Simulation summary

We ran HSE06+SOC on In0.1875Al0.125Ga0.6875As/In0.25Al0.25Ga0.5As0.8125Sb0.1875 on GaAs(001) and found that its ΔEc (In₀.₂₅Al₀.₂₅Ga₀.₅As₀.₈₁₂₅Sb₀.₁₈₇₅ relative to In₀.₁₈₇₅Al₀.₁₂₅Ga₀.₆₈₇₅As) is 0.111 eV, its ΔEv (In₀.₁₈₇₅Al₀.₁₂₅Ga₀.₆₈₇₅As relative to In₀.₂₅Al₀.₂₅Ga₀.₅As₀.₈₁₂₅Sb₀.₁₈₇₅) is -0.280 eV, its calculated energy gap of In₀.₁₈₇₅Al₀.₁₂₅Ga₀.₆₈₇₅As is 1.23 eV and its calculated energy gap of In₀.₂₅Al₀.₂₅Ga₀.₅As₀.₈₁₂₅Sb₀.₁₈₇₅ is 1.06 eV.
When Si/Si0.59375Ge0.40625 on Si0.625Ge0.375(001) is calculated with HSE06+SOC, the ΔEc (Si₀.₅₉₃₇₅Ge₀.₄₀₆₂₅ relative to Si) is 0.348 eV, the ΔEv (Si relative to Si₀.₅₉₃₇₅Ge₀.₄₀₆₂₅) is -0.239 eV, the calculated energy gap of Si is 0.875 eV and the calculated energy gap of Si₀.₅₉₃₇₅Ge₀.₄₀₆₂₅ is 0.984 eV.
We ran HSE06+SOC on the interface of In₀.₄₃₇₅Ga₀.₅₆₂₅As₀.₁₂₅P₀.₈₇₅ with InAlP (43.75% In), (110) orientation, at the in-plane lattice constant of AlP and found that its ΔEc (In₀.₄₃₇₅Al₀.₅₆₂₅P relative to In₀.₄₃₇₅Ga₀.₅₆₂₅As₀.₁₂₅P₀.₈₇₅) is -0.150 eV, its ΔEv (In₀.₄₃₇₅Ga₀.₅₆₂₅As₀.₁₂₅P₀.₈₇₅ relative to In₀.₄₃₇₅Al₀.₅₆₂₅P) is 0.410 eV, its calculated energy gap of In₀.₄₃₇₅Ga₀.₅₆₂₅As₀.₁₂₅P₀.₈₇₅ is 1.39 eV and its calculated energy gap of In₀.₄₃₇₅Al₀.₅₆₂₅P is 1.65 eV.
We ran a dielectric-dependent hybrid+SOC on the interface of β-Ga₂O₃ with β-Al₁.₂₅In₀.₂₅Ga₀.₅O₃, (001) orientation, at the in-plane lattice constant of β-Ga₂O₃ and found that its ΔEc (β-Al₁.₂₅In₀.₂₅Ga₀.₅O₃ relative to β-Ga₂O₃) is 0.651 eV, its calculated energy gap of β-Ga₂O₃ is 5.04 eV and its calculated energy gap of β-Al₁.₂₅In₀.₂₅Ga₀.₅O₃ is 5.92 eV.
When the interface of germanium with GaAs₀.₀₆₂₅P₀.₈₁₂₅Sb₀.₁₂₅, (110) orientation, at the in-plane lattice constant of GaAs is calculated with HSE06+SOC (remark: this method failed a lab check: barrier for electrons), the ΔEc (GaAs₀.₀₆₂₅P₀.₈₁₂₅Sb₀.₁₂₅ relative to Ge) is 0.227 eV.
We ran HSE06+SOC on the interface of In₀.₂₅Ga₀.₇₅As₀.₇₅P₀.₂₅ with In₀.₀₆₂₅Al₀.₄₃₇₅Ga₀.₅As, (001) orientation, at the in-plane lattice constant of GaAs and found that its ΔEc (In₀.₀₆₂₅Al₀.₄₃₇₅Ga₀.₅As relative to In₀.₂₅Ga₀.₇₅As₀.₇₅P₀.₂₅) is 0.427 eV, its ΔEv (In₀.₂₅Ga₀.₇₅As₀.₇₅P₀.₂₅ relative to In₀.₀₆₂₅Al₀.₄₃₇₅Ga₀.₅As) is 0.192 eV, its calculated energy gap of In₀.₂₅Ga₀.₇₅As₀.₇₅P₀.₂₅ is 1.23 eV and its calculated energy gap of In₀.₀₆₂₅Al₀.₄₃₇₅Ga₀.₅As is 1.85 eV.
When the interface of InAlP (68.75% In) with In₀.₃₇₅Al₀.₆₂₅As₀.₁₂₅P₀.₈₇₅, (001) orientation, at the in-plane lattice constant of AlAs is calculated with HSE06+SOC, the ΔEc (In₀.₃₇₅Al₀.₆₂₅As₀.₁₂₅P₀.₈₇₅ relative to In₀.₆₈₇₅Al₀.₃₁₂₅P) is -0.177 eV, the ΔEv (In₀.₆₈₇₅Al₀.₃₁₂₅P relative to In₀.₃₇₅Al₀.₆₂₅As₀.₁₂₅P₀.₈₇₅) is 0.138 eV, the calculated energy gap of In₀.₆₈₇₅Al₀.₃₁₂₅P is 2.13 eV and the calculated energy gap of In₀.₃₇₅Al₀.₆₂₅As₀.₁₂₅P₀.₈₇₅ is 2.09 eV.
We ran HSE06+SOC on AlAs0.75Sb0.25/Al0.6875Ga0.3125As on GaAs(001) and found that its ΔEc (Al₀.₆₈₇₅Ga₀.₃₁₂₅As relative to AlAs₀.₇₅Sb₀.₂₅) is 0.233 eV, its ΔEv (AlAs₀.₇₅Sb₀.₂₅ relative to Al₀.₆₈₇₅Ga₀.₃₁₂₅As) is 0.316 eV, its calculated energy gap of AlAs₀.₇₅Sb₀.₂₅ is 1.41 eV and its calculated energy gap of Al₀.₆₈₇₅Ga₀.₃₁₂₅As is 1.95 eV.
When In0.6875Ga0.3125As/In0.1875Al0.8125As0.8125P0.1875 on In0.5Al0.5As(001) is calculated with HSE06+SOC, the ΔEc (In₀.₁₈₇₅Al₀.₈₁₂₅As₀.₈₁₂₅P₀.₁₈₇₅ relative to In₀.₆₈₇₅Ga₀.₃₁₂₅As) is 0.801 eV, the ΔEv (In₀.₆₈₇₅Ga₀.₃₁₂₅As relative to In₀.₁₈₇₅Al₀.₈₁₂₅As₀.₈₁₂₅P₀.₁₈₇₅) is 0.428 eV, the calculated energy gap of In₀.₆₈₇₅Ga₀.₃₁₂₅As is 0.479 eV and the calculated energy gap of In₀.₁₈₇₅Al₀.₈₁₂₅As₀.₈₁₂₅P₀.₁₈₇₅ is 1.71 eV.
We ran HSE06+SOC on GaSb/In0.1875Al0.8125As0.125Sb0.875 on GaSb(001) and found that its ΔEc (In₀.₁₈₇₅Al₀.₈₁₂₅As₀.₁₂₅Sb₀.₈₇₅ relative to GaSb) is 0.441 eV, its ΔEv (GaSb relative to In₀.₁₈₇₅Al₀.₈₁₂₅As₀.₁₂₅Sb₀.₈₇₅) is 0.379 eV, its calculated energy gap of GaSb is 0.589 eV and its calculated energy gap of In₀.₁₈₇₅Al₀.₈₁₂₅As₀.₁₂₅Sb₀.₈₇₅ is 1.41 eV.
We ran HSE06+SOC on the interface of ZnCdTe (6.25% Zn) with CdMgTe (93.75% Cd), (001) orientation, at the in-plane lattice constant of CdTe and found that its ΔEc (Cd₀.₉₃₇₅Mg₀.₀₆₂₅Te relative to Zn₀.₀₆₂₅Cd₀.₉₃₇₅Te) is 0.0380 eV, its ΔEv (Zn₀.₀₆₂₅Cd₀.₉₃₇₅Te relative to Cd₀.₉₃₇₅Mg₀.₀₆₂₅Te) is 0.0528 eV, its calculated energy gap of Zn₀.₀₆₂₅Cd₀.₉₃₇₅Te is 1.27 eV and its calculated energy gap of Cd₀.₉₃₇₅Mg₀.₀₆₂₅Te is 1.36 eV.
We ran HSE06+SOC on the interface of aluminum antimonide with indium arsenide, (001) orientation, at the in-plane lattice constant of AlSb and found that its ΔEc (InAs relative to AlSb) is -1.47 eV, its ΔEv (AlSb relative to InAs) is 0.105 eV, its calculated energy gap of AlSb is 1.54 eV and its calculated energy gap of InAs is 0.175 eV. When the interface of AlSb with InAs is measured, the conduction band offset is 1.35 eV (in size). When the interface of InAs with AlSb is measured, the valence band offset is 0.11 eV (AlSb's edge is the higher, 300 K).
We ran HSE06+SOC on In0.1875Ga0.8125Sb/AlSb on InAs(001) and found that its ΔEc (AlSb relative to In₀.₁₈₇₅Ga₀.₈₁₂₅Sb) is 0.467 eV, its ΔEv (In₀.₁₈₇₅Ga₀.₈₁₂₅Sb relative to AlSb) is 0.514 eV, its calculated energy gap of In₀.₁₈₇₅Ga₀.₈₁₂₅Sb is 0.439 eV and its calculated energy gap of AlSb is 1.42 eV.
We ran HSE06+SOC on the interface of ZnCdSe (37.5% Zn) with Zn₀.₃₁₂₅Cd₀.₆₈₇₅S₀.₈₇₅Se₀.₁₂₅, (001) orientation, at the in-plane lattice constant of InP and found that its ΔEc (Zn₀.₃₁₂₅Cd₀.₆₈₇₅S₀.₈₇₅Se₀.₁₂₅ relative to Zn₀.₃₇₅Cd₀.₆₂₅Se) is 0.0729 eV, its ΔEv (Zn₀.₃₇₅Cd₀.₆₂₅Se relative to Zn₀.₃₁₂₅Cd₀.₆₈₇₅S₀.₈₇₅Se₀.₁₂₅) is 0.393 eV, its calculated energy gap of Zn₀.₃₇₅Cd₀.₆₂₅Se is 1.62 eV and its calculated energy gap of Zn₀.₃₁₂₅Cd₀.₆₈₇₅S₀.₈₇₅Se₀.₁₂₅ is 2.08 eV.
We ran HSE06+SOC on the interface of Si₀.₈₄₃₇₅Ge₀.₁₂₅Sn₀.₀₃₁₂₅ with SiGe (25% Ge), (001) orientation, at the in-plane lattice constant of Si₀.₇₅Ge₀.₂₅ and found that its ΔEc (Si₀.₇₅Ge₀.₂₅ relative to Si₀.₈₄₃₇₅Ge₀.₁₂₅Sn₀.₀₃₁₂₅) is 0.0274 eV, its ΔEv (Si₀.₈₄₃₇₅Ge₀.₁₂₅Sn₀.₀₃₁₂₅ relative to Si₀.₇₅Ge₀.₂₅) is -0.0101 eV, its calculated energy gap of Si₀.₈₄₃₇₅Ge₀.₁₂₅Sn₀.₀₃₁₂₅ is 1.00 eV and its calculated energy gap of Si₀.₇₅Ge₀.₂₅ is 1.02 eV.
When the interface of AlAsP (56.25% P) with gallium phosphide, (001) orientation, at the in-plane lattice constant of GaP is calculated with HSE06+SOC, the ΔEc (GaP relative to AlAs₀.₄₃₇₅P₀.₅₆₂₅) is 0.580 eV, the ΔEv (AlAs₀.₄₃₇₅P₀.₅₆₂₅ relative to GaP) is -0.234 eV, the calculated energy gap of AlAs₀.₄₃₇₅P₀.₅₆₂₅ is 1.87 eV and the calculated energy gap of GaP is 2.22 eV.